an unsupported 5-cation-layer Hf0.5Zr0.5O2 (010) slab cleaved from the antipolar Pbca phase (clean slab, Hf and Zr on alternating planes, indexed to a 10.0 × 5.2 × 5.1 Å bulk cell) was studied in r2SCAN+rVV10 (remark: not checked against measurements), where its spacing between cation layers 1 and 2 (counted from the face with the higher vacuum level) equals 2.521 Å, its spacing between cation layers 2 and 3 (counted from the face with the higher vacuum level) equals 2.628 Å, its spacing between cation layers 3 and 4 (counted from the face with the higher vacuum level) equals 2.646 Å and its spacing between cation layers 4 and 5 (counted from the face with the higher vacuum level) equals 2.549 Å. Within r2SCAN+rVV10, a free-standing (100) slab of tetragonal (P42/nmc) ZrO2 with 8 cation layers (reference cell for hkl: 3.6 × 3.6 × 5.2 Å, adsorbate loading per face: 3 H2O per 37 Å²) (remark: not checked against measurements) is found to have a spacing between cation layers 1 and 2 (counted from the surface, mean of both faces) of 1.518 Å, a spacing between cation layers 2 and 3 (counted from the surface, mean of both faces) of 2.001 Å, a spacing between cation layers 3 and 4 (counted from the surface, mean of both faces) of 1.684 Å and a spacing between cation layers 4 and 5 (counted from the surface, mean of both faces) of 1.899 Å. a free-standing slab model of the anatase (I41/amd) TiO2 (001) surface containing 6 cation layers (2×2 supercell, 3 HF adsorbed on each surface per 57 Å² cell) was studied in r2SCAN+rVV10 (remark: not checked against measurements), where its spacing between cation layers 1 and 2 (counted from the surface, mean of both faces) equals 2.367 Å, its spacing between cation layers 2 and 3 (counted from the surface, mean of both faces) equals 2.380 Å and its spacing between cation layers 3 and 4 (counted from the surface, mean of both faces) equals 2.384 Å. Within r2SCAN+rVV10, a free-standing (001) slab of tetragonal (P42/nmc) HfO2 with 6 cation layers (reference cell for hkl: 3.6 × 3.6 × 5.2 Å, adsorbate loading per face: 2 H2O per 25 Å²) (remark: not checked against measurements; the film left that phase as it relaxed, and what it became depends on the search; sensitive to the arrangement of H) is found to have a spacing between cation layers 1 and 2 (counted from the face with the higher vacuum level) of 2.659 Å, a spacing between cation layers 2 and 3 (counted from the face with the higher vacuum level) of 2.652 Å, a spacing between cation layers 3 and 4 (counted from the face with the higher vacuum level) of 2.651 Å, a spacing between cation layers 4 and 5 (counted from the face with the higher vacuum level) of 2.652 Å and a spacing between cation layers 5 and 6 (counted from the face with the higher vacuum level) of 2.658 Å. Within r2SCAN+rVV10, a β-Ga2O3(001) slab in vacuum (6 cation layers, bulk space group C2/m) (planes indexed in a 12.2 × 3.0 × 5.8 Å lattice, (2×1) surface mesh, loading of 2 HF/37 Å² on each face) (remark: not checked against measurements) is found to have a spacing between cation layers 1 and 2 (counted from the surface, mean of both faces) of 2.707 Å, a spacing between cation layers 2 and 3 (counted from the surface, mean of both faces) of 2.930 Å and a spacing between cation layers 3 and 4 (counted from the surface, mean of both faces) of 2.711 Å. a freestanding (10-10)-oriented film of wurtzite GaN (P63mc, 6 cation layers thick) (2×1 supercell, 5 H2O adsorbed on each surface per 33 Å² cell) was studied in r2SCAN+rVV10 (remark: not checked against measurements), where its spacing between cation layers 1 and 2 (counted from the surface, mean of both faces) equals 2.764 Å, its spacing between cation layers 2 and 3 (counted from the surface, mean of both faces) equals 2.755 Å and its spacing between cation layers 3 and 4 (counted from the surface, mean of both faces) equals 2.755 Å.